We ran r2SCAN on HSE06 geometries on the vacancy–P complex ($\mathrm{Va_{Si}}$–$\mathrm{P_{Ge}}$) in zincblende Si$_{0.5}$Ge$_{0.5}$ (an ordered alloy, charge -2, spin 1/2, about Cs symmetry, nucleus: Ge with 3 Si at 2.42 to 2.47 Å, with the most spin, mean of 2 alike) (remark: the isotropic part lacks core polarization) and found that its a$_{iso}$(⁷³Ge) is -199 MHz and its anisotropic ⁷³Ge hyperfine coupling constant b (A∥ = a + 2b) is -7.85 MHz.
We ran DD-PBE0 on HSE06 geometries on O-site F in alpha-quartz germania (charge 0, spin 1/2, about C1 symmetry, nucleus: Ge with 3 O at 1.77 to 1.78 Å, with the most spin) (remark: this charge is never the stable one; the isotropic part lacks core polarization) and found that its a$_{iso}$(⁷³Ge) is -774 MHz and its anisotropic ⁷³Ge hyperfine coupling constant b (A∥ = a + 2b) is -20.5 MHz.
We ran r2SCAN on HSE06 geometries on a vacancy of Ge in diamond-cubic Ge in Fd-3m (at the measured lattice, charge -3, spin 1/2, about C1 symmetry, nucleus: Ge with 3 Ge at 2.49 to 2.53 Å, with the most spin) (remark: probably depends on the cell's size; sensitive to the k-mesh; the isotropic part lacks core polarization) and found that its a$_{iso}$(⁷³Ge) is -160 MHz and its anisotropic ⁷³Ge hyperfine coupling constant b (A∥ = a + 2b) is -6.89 MHz.